First-principles data

At the r²SCAN level, Ta3Pd (Cmmm) (at 8 GPa) shows a transverse speed of sound in a polycrystal of 2.038 km/s and an elastic Debye temperature of 268.9 K.

According to rev-vdW-DF2, SSe3Sn3Te2 (P3m1, No. 156) has a density of states within about 0.2 eV of the Fermi level of 0.328 states/eV per atom.

At the r²SCAN level, Co2CuPtPd2Si6 (Pm) (remark: doubtful: the cells may differ in a second way, such as a distortion that only some of them made, so their differences needn't come from the stated change) shows a volume of 14.4 Å³/atom.

At the LDA level, CuMnO2 (P-1, No. 2) (+2% biaxial strain parallel to (001), zero out-of-plane strain) shows a calculated band gap of 0.63 eV.

At the r²SCAN level, brownmillerite Sr2In2O5 (Ima2) (-1% uniaxial strain along [010]) shows an energy relative to the unstrained cell of 0.678 meV/atom and a uniaxial stress, positive in tension of -1.268 GPa.

At the r²SCAN level, Pd3NiSn2Sb6 (R-3) (+1.5% biaxial strain in the (10-10) plane) shows a volume of 22.9 Å³/atom.

At the PBEsol+SOC level, Hf2RePt (P4/mmm) shows a density of states within about 0.2 eV of the Fermi level of 0.503 states/eV per atom and a mean Fermi velocity of 4.744 10⁵ m/s.

At the HSE06 level, Mg4Ir8Al3Si (Pm-3m) (remark: doubtful: it includes the strain energy of another functional's geometry) shows an energy of formation of -0.84 eV/atom.

At the MS-PBEl level, BaCu2F2PbSe2 (P4mm, No. 99) shows a median energy of the optical transitions of 4.412 eV.

At the RS-DDH level, Al5Sb3Se3 (Pmm2, No. 25) (+0.8% [010] uniaxial strain) shows a calculated band gap of 1.48 eV.

At the PBEsol level, AlAs2Ga4N3 (Cm, No. 8) shows a volume of 14.9 Å³/atom.

At the PBEsol level, CIn2La6 (Fm-3m, No. 225) (pressure: 3 GPa) shows a volume of 26.8 Å³/atom.

According to PBEsol+DMFT, Cd3Mg4MnS4Te4 (Cm, No. 8) ([010] axis strained by +4.5%, remaining dimensions unchanged) has a largest lasting moment of a d shell in the paramagnet of 4.838 μB and a largest instantaneous moment of a d shell of 4.855 μB.

At the HSE06 level, BeCaO2 (I-42d, No. 122) (+1.5% equibiaxial strain in (001)) shows a calculated band gap of 6.56 eV.

According to r²SCAN, AlGa2N3Sn6 (C2/m, No. 12) has a mean distance from the Sn site to its 3 nearest neighbours of 2.391 Å.

At the r²SCAN level, BeHg3STe3 (Pmm2, No. 25) shows a density of states within about 0.2 eV of the Fermi level of 0.019 states/eV per atom.